| crystal | symmetry | case | method | remark | result |
|---|---|---|---|---|---|
| [RuF3(H2O)3]⁺ dissolved in water | - | octahedral structure, 2S + 1 = 3 | ωB97M-V/SMD//B3LYP-D4 with no outer waters | - | HOMO energy -11.339 eV; LUMO energy (may be a diffuse state) -2.314 eV; continuum solvation energy -430.0 kJ/mol; dipole moment (about the center of mass) 10.59 D |
| the reaction Al(CH3O)(CH3)* → Al(CH3O)* + CH3* on Al-terminated Al3Ta(110) | - | - | rev-vdW-DF2 | this method puts whole depositions too far uphill | reaction energy (each species adsorbed separately) 0.90 eV |
| amorphous In-Ga oxide (In:Ga = 1:5) | - | Ga atom (neighbours O at 1.88, 1.90, 1.90, 1.99 and 2.07 Å; nearest metal Ga at 2.91 Å; 3.92 Å from the defect) at an O vacancy (charge +1; the missing O was bonded to 3 Ga; nearest metals Ga at 1.5 Å, Ga at 1.9 Å, Ga at 2.1 Å, Ga at 3.2 Å and Ga at 3.5 Å) | HSE06 on r²SCAN geometries | not checked against measurements; a learned potential made the glass; this method's Ga and In couplings were 30 to 70% too small in two measured radicals; the isotropic part lacks core polarization; this form is never the stable one in HSE06 | isotropic ⁶⁹Ga hyperfine coupling 33.2 MHz; principal ⁶⁹Ga hyperfine value (smallest in size) 31.3 MHz; principal ⁶⁹Ga hyperfine value (middle in size) 31.6 MHz; principal ⁶⁹Ga hyperfine value (largest in size) 36.7 MHz |
| isolated Br atom on suspended pristine monolayer h-BN | - | at the penetration transition state | r²SCAN+rVV10 | bonds of the sheet break open; within the noise | harmonic wavenumber of the guest with the sheet held still (3rd highest mode, negative if imaginary) -34 cm-1 |
| water attack on the SiN_x model cluster Si(NH2)3-NHSiH3 in the aqueous phase with rupture of the Si–N bond | - | associative reaction in pure water with 3 more waters included explicitly | ωB97M-V/C-PCM//B3LYP-D4 | this method missed its lab check | Gibbs energy of the fourth transition state relative to the separated reactants (Si-N breaks, 25 °C) 38.6 kJ/mol; Gibbs energy of the product complex relative to the separated reactants (25 °C) -27.2 kJ/mol |
| InGaZnO4 quenched into the amorphous state at 270 K ps⁻¹ | - | O atom (bonded to 3 In and 1 Zn; 2.96 Å from the defect) at an O vacancy holding two H (charge +2; as one H on metal and a hydroxyl; the missing O was bonded to 2 In and 1 Ga; nearest metals Ga at 1.8 Å, In at 2.4 Å, Zn at 2.9 Å, In at 3.0 Å and In at 3.7 Å) | r2SCAN | not checked against measurements; a learned potential made the glass; without the cell's charged background, about 0.2 eV higher per unit of positive charge; with the core hole its sign may differ | initial-state O 1s binding-energy shift (relative to its element's mean in the defect-free film) 0.63 eV; initial-state O 1s binding-energy shift (relative to the same atom without the defect) 0.20 eV |
| gas-phase dissociative electron attachment e⁻ + SiCl3(OiPr) → SiCl3 + OiPr⁻ | - | - | B2GP-PLYP-D3(BJ)//ωB97X-D3(BJ) | not checked against measurements | thermochemical threshold energy at 0 K 3.36 eV |
| pristine Ru(0001) | - | F atom (bonded to 3 Ru of the surface; one of 3 alike) of reacted SF6 (split into F3S (on Ru) and 3 × F (on Ru)), at a coverage of 0.99/nm² | PBEsol ΔSCF on r²SCAN+rVV10 geometries | not checked against measurements; other products may be lower | core-level F 1s binding-energy shift (relative to F bonded to S in gaseous SF6, after adding the adsorbate-free surface's work function) -6.34 eV |
| an adatom of W on free-standing monolayer 2H-MoTe2 | - | - | HSE06 | the same atoms are lower as another defect; not checked against measurements | binding energy of the free neutral atom to the sheet (positive if bound) 1.09 eV |
| the gas-phase dissociative electron attachment e⁻ + SnMeCl3 → SnMeCl2 + Cl⁻ | - | - | r²SCAN-D4//ωB97X-D3(BJ) | not checked against measurements | thermochemical threshold energy at 0 K 0.13 eV |
| polar orthorhombic (Pca21) ZrO2 with Gd on 3.12% of the cation sites and Nb on 3.12% of the cation sites | - | stress-free, one quasi-random Zr30GdNbO64 cell, single domain, axis 1 the long one and 3 along the polarization as counted from fluorite | r²SCAN+rVV10 | not checked against measurements | piezoelectric constant d33 -2.8 pm/V; piezoelectric constant d31 -3.1 pm/V; piezoelectric constant d32 -3.1 pm/V; piezoelectric constant d15 -3.1 pm/V; piezoelectric constant d24 8.9 pm/V; piezoelectric constant d33,f of a clamped film (along c) -4.78 pm/V |
| wurtzite AlN | P63mc | interstitial C, charge +2, no free-carrier scattering, averaged over directions | PBEsol (partly with r²SCAN force constants) + T-matrix and Boltzmann transport | the same calculation in r2SCAN missed its lab check on dopants that give free carriers; the defect's scattering is probably a little low; from a small supercell, whose images affect the defect strongly | threshold defect concentration (lowering the lattice thermal conductivity at 300 K by 10%) 3.1e+18 cm⁻³; threshold defect concentration (lowering the lattice thermal conductivity at 300 K by 50%) 4.6e+19 cm⁻³ |
| gaseous FeCp(SiH3)(CO) | - | name: carbonyl(cyclopentadienyl)(silyl)iron | r²SCAN-D4//ωB97X-D3(BJ) | not checked against measurements; a ground state's spin is unsure | adiabatic ionization energy (the cation is rearranged) 6.76 eV |
| single Al interstitial in low-density amorphous SiO2 | - | q = +2, EF = Eg/2 above the VBM, average of the lowest-energy sites of all cells | r²SCAN+rVV10 on r²SCAN geometries | not checked against measurements; the glass is a bond-switching model; charge or spin leaves the guest in some cells | solution energy (against bulk Al) 2.74 eV; solution energy (against a free Al atom) -1.00 eV |
| hydroxylated monoclinic ZrO2(-111) with 4.5 bridging OH nm⁻² | - | MoO2Cl2 adsorbed on a full inhibitor layer of aniline (bound by aniline + OH* → C6H6N* + H2O; 2.3 per nm²), less one molecule per cell,, at a gas pressure of 10 Pa, in a 1.33 nm² simulation cell | transition-state theory on HSE06-D3(BJ)//r²SCAN+rVV10 | not checked against measurements; with estimated vibrations | log10 of the equilibrium fractional coverage by the intact molecule, ignoring reactions (400 °C) 0.0 |
| Al | Fm-3m | In on Al's site next to a vacancy of Al, in the lowest form on its migration path | RPBE | the same calculation in PBEsol missed its lab check | relaxation volume 5.5 Å³ |